First-principles data

RbBaSb [P63/mmc], temperature: 300 by r²SCAN+rVV10 -> four-phonon scattering fraction for heat-carrying modes at 300 K from the Boltzmann transport equation with r2SCAN 15 %, Λ at κ_cum/κL = 0.5 (r2SCAN phonon BTE, 300 K) 11.1 nm
Cs1 N4 Nb1 W1 [P6₃, hexagonal], temperature: 300 by r²SCAN -> four-phonon scattering fraction for heat-carrying modes at 300 K from the Boltzmann transport equation with r2SCAN 31 %, Λ at κ_cum/κL = 0.5 (r2SCAN phonon BTE, 300 K) 2.5 nm
Cl1 N1 Zr1 [R3̄m, rhombohedral], temperature: 300 by r²SCAN+rVV10 -> four-phonon scattering fraction for heat-carrying modes at 300 K from the Boltzmann transport equation with r2SCAN 6 %, Λ at κ_cum/κL = 0.5 (r2SCAN phonon BTE, 300 K) 40.5 nm
I1 N1 Zr1 [R3̄m, rhombohedral], temperature: 300 by r²SCAN+rVV10 -> four-phonon scattering fraction for heat-carrying modes at 300 K from the Boltzmann transport equation with r2SCAN 5 %, Λ at κ_cum/κL = 0.5 (r2SCAN phonon BTE, 300 K) 72.1 nm
F6 Ga1 Na1 Tl2 [Fm3̄m, cubic], temperature: 300 by r²SCAN -> four-phonon scattering fraction for heat-carrying modes at 300 K from the Boltzmann transport equation with r2SCAN 31 %, Λ at κ_cum/κL = 0.5 (r2SCAN phonon BTE, 300 K) 9.1 nm
Ga1 Ge1 I1 La1 [R3̄m, rhombohedral], temperature: 300 by r²SCAN+D4 -> four-phonon scattering fraction for heat-carrying modes at 300 K from the Boltzmann transport equation with r2SCAN 7 %, Λ at κ_cum/κL = 0.5 (r2SCAN phonon BTE, 300 K) 44.4 nm
Cd1 Se4 Sn1 Sr1 [Ama2, orthorhombic] by r²SCAN+rVV10 -> four-phonon scattering fraction for heat-carrying modes at 300 K from the Boltzmann transport equation with r2SCAN 9 %, highest principal lattice thermal conductivity (LTC) at 300 K from an r2SCAN phonon BTE calculation 1.26 W/(m K)
Ge4 K3 Na1 [Cmcm, orthorhombic], temperature: 300 by r²SCAN -> four-phonon scattering fraction for heat-carrying modes at 300 K from the Boltzmann transport equation with r2SCAN 16 %, Λ at κ_cum/κL = 0.5 (r2SCAN phonon BTE, 300 K) 2.3 nm